Calculated properties

[GGA-PBE] GeHf₅N₈ (space group I4̄, No. 82): minimum optical phonon frequency ω_min at the Γ point (imaginary modes negative) = 65.69 cm⁻¹, one-third of the trace of the high-frequency dielectric tensor = 6.642, n_avg (long-wavelength limit, mean over directions) = 2.577
[GGA-PBEsol] S (space group C2/m, No. 12): average of the 6 shortest interatomic distances from the S site = 2.588 Å
[PET-MAD-S 1.6 (machine-learned potential)] InBN2 (space group P-4m2), +0.5% uniaxial strain along [110] (remark: without LO-TO splitting): highest optical phonon frequency at Γ = 902 cm⁻¹
[LDA+U] Al₂AsPO₈ (space group I4̄, No. 82): calculated energy band gap = 4.53 eV